Computed values

crystal; symmetry; case; theory; remark; result
interstitial O in non-crystalline In-Ga oxide of metal ratio In:Ga = 1:5; -; O_a–O_b peroxo species when q = 0, r(O_a–Ga) = 1.89 Å, r(O_a–In) = 2.19 Å, r(O_b–Ga) = 1.92, 1.99 Å; DD-PBE0; "a learned potential made the glass; not checked against measurements, and a related check on crystals missed; a single hole may be bound too weakly; one site in one model; a lower form of another sort isn't counted"; "transition level below conduction band (0/-1) 1.47 eV; transition level below conduction band (-1/-2) 2.39 eV; transition level above valence band (0/-1) 2.87 eV; transition level above valence band (-1/-2) 1.95 eV"
unsupported 6-cation-layer ZrO2 (100) slab cleaved from the monoclinic P21/c phase; -; nothing adsorbed on either face; one-shot HSE06 on r2SCAN+rVV10 orbitals and geometries; "not checked against measurements; the k-mesh can miss a band edge"; electron affinity (from the bulk band edge, mean of both faces) 3.20 eV
transition state of the gas-phase reaction Ru(cyclo[CHCHCHCHN])(EtCp) + Si(OH)4 → Ru(OSi(OH)3)(EtCp) + cyclo[CHCHCHCHNH]; -; "singlet path; second reactant: a molecular model of a silanol, in a model with no Si-H; surface modeled: silica"; ωB97X-D3(BJ); -; "Ru-N distance (breaking bond) 2.86 Å; Ru-N Mayer bond order (breaking bond) 0.05; H-O distance (breaking bond) 1.25 Å; H-O Mayer bond order (breaking bond) 0.39; Ru-O distance (forming bond) 2.22 Å; Ru-O Mayer bond order (forming bond) 0.31"
the gas-phase reaction Zn(NCO)2 → Zn(NCO) + NCO; -; -; ωB97M-V//PBE0-D3(BJ); not checked against measurements; "bond dissociation enthalpy at 298 K 425.6 kJ/mol; Gibbs energy of reaction at 298 K and 1 bar 377 kJ/mol; Gibbs energy of reaction at 500 K and 1 bar 343 kJ/mol; Gibbs energy of reaction at 700 K and 1 bar 308 kJ/mol"
thermal ALD of molybdenum films on Mo(110) from MoOCl3, with H2O as the second reactant; -; doses: 10 Pa for 2 s then 100 Pa for 10 s, with 5 s purges; a mean-field microkinetic model on RPBE//rev-vdW-DF2 (worse than guessing on published processes); "this model missed its lab check; saturation is unsure, as dense layers rebuild the surface; no growth of Mo; that may be false, as this functional puts deposition too far uphill; not yet steady"; net Mo growth per cycle (200 °C) 0.00 atoms/nm²
GaN with 8.33% cation-site B doping in the layered-hexagonal (h-BN-type) phase, layers held planar; -; epitaxial constraint: wurtzite-phase (0001), biaxial strain +2%, single quasirandom configuration, Ga44B4N48; DFT-r2SCAN; not checked against measurements; "lattice constant a 3.194 Å; lattice constant c 5.049 Å"
a-InGaZnO (In:Ga:Zn = 1:1:4); -; "H on metal at an O vacancy holding one H (charge -1; with two electrons trapped on metals)"; LAK on r2SCAN geometries; "such values missed their lab check, which had only other elements; a learned potential made the glass; most sites may ionize in a larger cell; some sites include a lasting rearrangement of the glass; most sites are probably less stable than at charge +1"; "size of the quadrupole coupling C_Q of ²H (mean over 12 sites) 0.064 MHz; size of the quadrupole coupling C_Q of ²H (lowest of 12 sites) 0.049 MHz; size of the quadrupole coupling C_Q of ²H (highest of 12 sites) 0.085 MHz; scatter (1σ) of the size of the quadrupole coupling C_Q of ²H (over 12 sites) 0.013 MHz; size of the quadrupole coupling C_Q of ²H (mean over the 3 sites where it's bonded to 1 Ga and 1 Zn) 0.066 MHz; size of the quadrupole coupling C_Q of ²H (mean over the 5 sites where it's bonded to 2 Zn) 0.064 MHz"
the reaction Zn(C2H5)(acac)* → Zn(C2H5)* + acac* on Cu(111); -; acac: acetylacetonate; harmonic transition-state theory on RPBE//rev-vdW-DF2; the reactant is unbound in this method, so this means little; "log10 of the forward rate constant in s⁻¹ (200 °C) 10.4; log10 of the forward rate constant in s⁻¹ (300 °C) 10.9; log10 of the forward rate constant in s⁻¹ (400 °C) 11.2"
non-polar orthorhombic (Pbcn) HfO2; -; clamped to the polar phase's (011) plane at +2% biaxial strain, in its own lowest orientation; DFT-r2SCAN; not checked against measurements; energy relative to the polar Pca21 film 41.8 meV per formula unit
pristine (010) facet of Pnma NiSi (smallest lattice constant b); -; Cl atom (bonded to Si of the surface) of reacted SiH3Cl (split into SiH3 (on Ni and Si) and Cl (on Si)), coverage = 0.89/nm2; r2SCAN on r2SCAN+rVV10 geometries; "the thin slab distorts; the surface is metastable, as it has a lower form; other products may be lower"; "Bader charge of Cl (ground state) -0.77 e; Bader charge of Cl (with the core hole, counting its charge) -0.09 e; adsorbate's gain of Bader electrons with the core hole (which overstates the charge transfer) 0.45"
amorphous SiO2 with 4.1×10¹⁴ OH/cm²; -; 1-hexyne adsorbed, 1.45 nm² surface unit cell; r2SCAN+rVV10; "not checked against measurements; one patch of a glass that a learned potential made; the slab has a lower form"; molecular adsorption energy (negative if bound) -0.96 eV
amorphous Ga-Zn oxide (Ga:Zn = 1:2); -; O atom (bonded to 1 Ga and 2 Zn at 1.80 to 1.94 Å) (the higher in coupling of 2 such), defect-free, quenched sample 2; r2SCAN with semicore states; "such values missed their lab check; a learned potential made the glass"; quadrupole coupling C_Q of ¹⁷O 5.29 MHz
an adlayer of atomic N on Al/Rh-terminated RhAl(110); -; 1.01 nm² cell; rev-vdW-DF2; -; "work function (1.0 per nm²) 5.02 eV; mean Bader charge per adsorbate (1.0 per nm²) -1.73 e; work function (4.0 per nm²) 5.21 eV; mean Bader charge per adsorbate (4.0 per nm²) -1.73 e"
cubic W; Im-3m; uniaxial strain ⊥ (100), zero transverse strain; RPBE; past the first instability in r2SCAN; "true tensile stress (at 18% tensile strain) 45.3 GPa; true tensile stress (at 21% tensile strain) 47.5 GPa; true tensile stress (at 24% tensile strain) 49.0 GPa; true tensile stress (at 27% tensile strain) 49.8 GPa; true tensile stress (at 30% tensile strain) 49.8 GPa; true tensile stress (at 33% tensile strain) 49.3 GPa"
a-InGaZnO (In:Ga:Zn = 10:1:1); -; "O atom (bonded to 2 In and 1 Ga; to 3 In without the defect; 2.83 Å from the defect) at interstitial H (charge -1; as a hydroxyl; nearest metals In at 2.5 Å, In at 2.8 Å, In at 2.8 Å, Ga at 2.8 Å and Zn at 2.9 Å)"; DFT-r2SCAN; "such values missed their lab check; a learned potential made the glass; it may ionize in a larger cell; metals trap two of the electrons, and in HSE06 such forms are almost never as stable as charge +1; includes a lasting rearrangement of the glass"; "quadrupole coupling C_Q of ¹⁷O 4.35 MHz; field-gradient asymmetry η 0.67"
amorphous-phase InGaZnO4; -; "In atom (bonded to 6 O; 3.96 Å from the defect) at an O vacancy holding one H (charge -1; as H on metal; the missing O was bonded to 1 In, 1 Ga and 1 Zn; nearest metals Ga at 1.4 Å, In at 1.7 Å, Zn at 2.2 Å, Zn at 3.3 Å and In at 3.5 Å)"; HSE06 on r2SCAN geometries; "such values missed their lab check, which had only other elements; a learned potential made the glass; metals trap two of the electrons, and in HSE06 such forms are almost never as stable as charge +1"; quadrupole coupling C_Q of ¹¹⁵In -155 MHz
zincblende InAs; F-43m; zinc incorporated on the indium sublattice (Zn_In), charge state -1; DFT-HSE06; its small supercell probably lowers the symmetry; on-site force constant of Zn (in any direction) 5.5 eV/Å²
Ba3Ti2O7 in the Ruddlesden-Popper structure; -; (001) film at 0% biaxial strain, space group Fmm2, the ideal Ruddlesden-Popper cell's axes a ≤ b; DFT-PBEsol; "not checked against measurements; functionals disagree on how polar it is"; "mean polar displacement of Ti along a 0.082 Å; mean polar displacement of Ti along b 0.082 Å; mean polar displacement of Ti along c 0.000 Å"
amorphous In-Ga-Zn oxide (In:Ga:Zn = 3:2:1); -; "Ga atom (bonded to 4 O; 2.60 Å from the defect) at an O vacancy (charge +2; the missing O was bonded to 2 In and 1 Ga; nearest metals In at 2.0 Å, In at 2.4 Å, Ga at 2.6 Å, Ga at 3.0 Å and Ga at 3.4 Å)"; DFT-r2SCAN; "not checked against measurements; a learned potential made the glass; without the cell's charged background, about 0.2 eV higher per unit of positive charge; with the core hole its sign may differ"; "initial-state Ga 1s binding-energy shift (relative to its element's mean in the defect-free film) 0.14 eV; initial-state Ga 1s binding-energy shift (relative to the same atom without the defect) 0.24 eV"
Si(111):F with one F per top Si; -; "etch step (*Si)SiF3 → *SiF + SiF2(g) (SiF2 leaving; once the site has reacted with 2 F2), surface unit cell of 1.15 nm²"; HSE06-D3(BJ)//r2SCAN+rVV10 with a ωB97M-V cluster correction; "r2SCAN+rVV10 missed its lab check on barriers; an adsorbed atom starts beneath the surface; the saddle may be that of another motion"; overall barrier (largest rise from any state to a later one, desorption included) 1.68 eV
gaseous AsHF2; -; name: difluoroarsine; ωB97M-V//ωB97X-D3(BJ); -; vertical ionization energy 11.27 eV
clean ruthenium (0001) surface; -; reaction WF6 → WF5* + F*, 1.01 nm² surface unit cell; r2SCAN+rVV10; -; "W-F distance at the transition state (a bond that the reaction breaks) 2.39 Å; lower bound on the transition state's imaginary frequency 59 cm-1; zero-point correction to the transition-state energy (relative to the separated reactants) -0.03 eV"
tetragonal P42/nmc Hf0.5Zr0.5O2 with Lu and Ta substituting 3.12% and 3.12% of the cations, respectively; -; σ = 0, single SQS configuration, Hf15Zr15LuTaO64; DFT-r2SCAN; not checked against measurements; mean optical permittivity 4.90
the gas-phase dissociation SiH2(OSiH3) → SiH2 + SiH3O; -; -; CCSD(T)//ωB97X-D3(BJ); not checked against measurements; bond dissociation energy at 0 K 4.50 eV
reaction Ti(N(CH3)2)4* → Ti(N(CH3)2)3* + N(CH3)2* on Al-terminated γ-TiAl(110); -; -; harmonic transition-state theory on rev-vdW-DF2; this method missed its lab check on barriers; "log10 of the forward rate constant in s⁻¹ (200 °C) 11.2; log10 of the forward rate constant in s⁻¹ (300 °C) 11.3; log10 of the forward rate constant in s⁻¹ (400 °C) 11.4; log10 of the backward rate constant in s⁻¹ (300 °C, per site at unit coverages) 0.1; log10 of the reaction probability per collision from the gas (300 °C) 0.0"
antiparallel bilayer of HfS2 on H-MoTe2 in AbA CbA stacking; -; stacking listed bottom to top, anions in uppercase, layers strained to a common in-plane lattice constant; HSE06-D3(BJ) on r2SCAN+rVV10 geometries; "not checked against measurements; sensitive to the layer spacing, which this method didn't relax"; energy relative to AbA BaC stacking -16.14 meV per unit cell
amorphous-phase In2O3; -; "O atom (bonded to 3 In; 3.81 Å from the defect) at an O vacancy holding one H (charge +1; as H on metal; the missing O was bonded to 4 In; nearest metals In at 2.0 Å, In at 2.5 Å, In at 2.6 Å, In at 3.0 Å and In at 3.7 Å)"; DFT-r2SCAN; "not checked against measurements; a learned potential made the glass; without the cell's charged background, about 0.2 eV higher per unit of positive charge; with the core hole its sign may differ"; "initial-state O 1s binding-energy shift (relative to its element's mean in the defect-free film) 0.14 eV; initial-state O 1s binding-energy shift (relative to the same atom without the defect) 0.07 eV"
parallel bilayer of boron phosphide on WS2 in AbA Ca stacking; -; stacking listed bottom to top, anions in uppercase, layers strained to a common in-plane lattice constant; optB86b-vdW; not checked against measurements; "electrostatic potential step (vacuum above minus below) 155.1 mV; interlayer breathing mode of rigid layers 51.3 cm-1"
antipolar orthorhombic (Pbca) HfO2 with Sc on 6.25% of the cation sites and compensating vacancies on 1.56% of the O sites; -; stress-free, one quasi-random Hf30Sc2O63 cell; r2SCAN+rVV10; not checked against measurements; theoretical band gap (counting any defect levels) 3.96 eV
polar orthorhombic (Pca21) HfO2 with Er on 6.25% of the cation sites and compensating vacancies on 1.56% of the O sites; -; (001) film at +2% biaxial strain, one quasi-random Hf30Er2O63 cell, single domain, axis 1 the long one and 3 along the polarization as counted from fluorite; DFT (LDA); not checked against measurements; "elastic constant C44 86 GPa; elastic constant C55 77 GPa; elastic constant C66 110 GPa"
the aqueous cleavage of the Ge-Si bond of GeHF2-SiH3 (a cluster model of SiGe) by F⁻; -; 3 further explicit waters, etchant at 1 mol/L, associative path; r2SCAN-D4/SMD//B3LYP-D4; "this method missed its lab check; B3LYP-D4 and ωB97M-V disagree, so the saddle may be misplaced; ωB97M-V's barriers for Ge and SiGe are far above those from measured etch rates"; "Gibbs energy barrier at 25 °C (largest rise from the reactants or any minimum reached first) 136.2 kJ/mol; log10 of the Eyring rate per bond in s⁻¹ (25 °C, 1 mol/L of etchant) -11.1"
aqueous cleavage of the Si-N bond of Si(NHSiH3)2F-NHSiH3 (a cluster model of silicon nitride) by H2O2 (keeping its O-O bond); -; explicit solvation by 3 further H2O, 1 mol dm⁻³ etchant, by an associative mechanism; LC-ωPBE-D3(BJ)/SMD//B3LYP-D4; this method missed its lab check; "Gibbs energy of the reactant complex relative to the separated reactants (25 °C) 32.1 kJ/mol; Gibbs energy of the first intermediate relative to the separated reactants (adduct, 25 °C) 71.8 kJ/mol; Gibbs energy of the second intermediate relative to the separated reactants (adduct, 25 °C) 33.0 kJ/mol; Gibbs energy of the third intermediate relative to the separated reactants (adduct, 25 °C) 30.4 kJ/mol; Gibbs energy of the third transition state relative to the separated reactants (Si-N breaks, 25 °C) 47.2 kJ/mol; Gibbs energy of the product complex relative to the separated reactants (25 °C) 2.9 kJ/mol"